First-principles data

compound, space group, system, method, remark, result
Mg2ZnTe3O12, P-31m, -, NEVPT2, -, energy of Ni²⁺'s ³T2 band 0.91 eV; energy of Ni²⁺'s ³T1(F) band 1.63 eV; energy of Ni²⁺'s ³T1(P) band 3.29 eV
TiCuCsSeS₂, Cmc2₁, -, r2SCAN+rVV10, -, cohesive energy 4.37 eV/atom
V₁₆N₁₇, P6̄m2, -, r2SCAN, -, mean surface energy of the equilibrium shape 1.31 J/m²; share of the equilibrium shape on its main form of face 71 %; flatness of the equilibrium shape 4.44; elongation of the equilibrium shape 1; sphericity of the equilibrium shape 0.63; formation energy of a 5 nm particle -1.122 eV per atom
W₆OsHfBa₁₆O₄₀, P1, -, r2SCAN, -, volume 15.5 Å³ per atom
BaCs₂O₂, R3̄m, -, HSE06, -, theoretical least direct gap 2.84 eV; theoretical band gap with spin-orbit coupling 2.33 eV
Hf3ZrCN3, Pm-3m, -, r2SCAN, -, formation energy -1.74 eV per atom
Be₄CuO₅, P4₂/mmc, -, r2SCAN+U, -, density 3.94 g/cm³; energy above competing phases 23 meV/atom
BiSnNb2S4, P21/c, (100) surface, r2SCAN+rVV10, -, work function 6.18 eV
ramsdellite TiO2, Pnma, interstitial He, revTPSS, -, change of the cell's net moment with one He atom added 0.00 μB
CsRbIn2S4, C2/c, -, HSE06, -, theoretical band gap 3.26 eV
Pb₃Pd₅(031), Pmmn, -, r2SCAN, perhaps lowered by a distortion, surface energy 0.89 J/m²
Sr7Pd5Pt12, P-43m, -, r2SCAN, -, bulk modulus 120 GPa
Ta₃C(101̄1), P6₃/mmc, -, r2SCAN, -, surface energy 2.63 J/m²
Li₄RbCs₄Te₄, I4/mmm, -, r2SCAN+rVV10, -, mean surface energy of the equilibrium shape 0.18 J/m²; share of the equilibrium shape on its main form of face 59 %; flatness of the equilibrium shape 2.92; elongation of the equilibrium shape 1; sphericity of the equilibrium shape 0.75; formation energy of a 5 nm particle -1.077 eV per atom
delta′-LiAl3, Pm-3m, -, r2SCAN, -, density 2.28 g/cm³; energy above competing phases 12 meV/atom; cohesive energy 3.17 eV/atom; states at Fermi level 0.30 per eV per atom
BaNb2MoO6, Cmcm, -, G0W0@r2SCAN (with r2SCAN's spin-orbit coupling added), -, theoretical least direct gap by G0W0 with spin-orbit coupling 2.01 eV; theoretical excess of the least direct gap over the band gap by G0W0 with spin-orbit coupling 0.00 eV